Computed values

| Formula | System | Functional | Remark | Out-of-plane electric field in the film (negative if it opposes the polarization) [MV/cm] |
|---|---|---|---|---|
| tetragonal PbTiO3(001) thin film (space group P4mm) with silver (001) top and bottom electrodes shorted together | 16 cation layers, TiO2 below, PbO above, fcc Ag lattice-matched to the film, abrupt interfaces, monodomain, polarization oriented toward the top interface | r²SCAN+rVV10 | not checked against measurements; the electrode is strained by up to 5.0%; sensitive to the k-mesh; a band edge is near the Fermi level in r2SCAN+rVV10, so carriers may spill into the film | -3.0 |
| wurtzite-phase Al0.67Sc0.33N(0001) layer between two tungsten (110) contacts held at the same potential | 8 cation planes thick, ordered alloy with zigzag chains of the rarer cation, bcc W strained to fit the film, abrupt single-domain model, with 2/3 N added for each outermost cation at its top interface, polarized away from the top interface | PBEsol on r²SCAN+rVV10 geometries | not checked against measurements; an electrode reconstructed | -2.5 |
| short-circuited WN(0001)/ZnO(0001)/WN(0001) capacitor with a wurtzite film and N-terminated electrodes | t_FE = 8 cation layers, WN (NiAs type) strained to match the FE, single domain, abrupt metal/FE interfaces | PBEsol on r²SCAN+rVV10 geometries | not checked against measurements; an electrode reconstructed; a band edge is near the Fermi level in r2SCAN+rVV10, so carriers may spill into the film | 1.4 |
| shorted capacitor of wurtzite Al0.67Sc0.33N (0001) on Al(111) and under Ru(0001) | 8 cation planes thick, ordered alloy with zigzag chains of the rarer cation, fcc Al and hcp Ru strained to fit the film, abrupt single-domain model, polarized toward the top interface | r²SCAN+rVV10 | not checked against measurements; an electrode reconstructed | 4.3 |
| shorted metal-ferroelectric-metal structure of Pca2_1 Hf0.5Zr0.5O2(001) with Mo(110) as top and bottom electrodes | 8 cation monolayers, chemically ordered alloy, epitaxially strained bcc Mo, ideal abrupt monodomain, nonpolar reference cubic fluorite, Nb substituted for the electrode metal in the plane next to the film at the top interface, P pointing into the top interface | r²SCAN+rVV10 | not checked against measurements | -2.1 |
| a shorted capacitor of tetragonal (P4mm) PbZr0.5Ti0.5O3 (001) between Rh-ended RhAl(001) electrodes | 17 cation planes thick, ending in (Zr,Ti)O2, ordered alloy, CsCl-type RhAl strained to fit the film, abrupt single-domain model | LDA on r²SCAN+rVV10 geometries | not checked against measurements; the electrode is strained by up to 5.2%; carriers spilled into the film in r2SCAN+rVV10, so barriers and fields reflect a pinned band edge, not the interface | -3.8 |
| a shorted capacitor of polar (Pca21) HfO2 (001) between W(110) electrodes | 8 cation planes thick, bcc W strained to fit the film, abrupt single-domain model, polarization counted from cubic fluorite, with 1 O removed for each outermost cation at its top interface, polarized toward the top interface | LDA on r²SCAN+rVV10 geometries | not checked against measurements | -4.5 |
| a shorted capacitor of polar (Pca21) Hf0.5Zr0.5O2 (001) between Ti-ended TiN(111) electrodes | 8 cation planes thick, ordered alloy, rock-salt TiN strained to fit the film, abrupt single-domain model, polarization counted from cubic fluorite, with W in place of the metal of the electrode's first plane at its top interface, polarized away from the top interface | RPBE on r²SCAN+rVV10 geometries | not checked against measurements; the film became distorted at an interface | -4.9 |